(100)-oriented intermetallic In2Sn5 surface in Immm, d_slab = 5.0 Å
functional: GAM
work function: 3.83 eV

tungsten manganese silicide (WMn2Si) in Fm-3m, (110)-oriented surface, d_slab = 10.1 Å
functional: PBEsol
work function: 4.82 eV

VNICl3, S_Cl (site 3 of 3) in a sheet, 16.7% S substitution
functional: HSE06
remark: doubtful
work function: 6.94 eV

TiMoAl2 in Imm2, (100) surface, 12.2 Å film
functional: HSE06
work function: 4.02 eV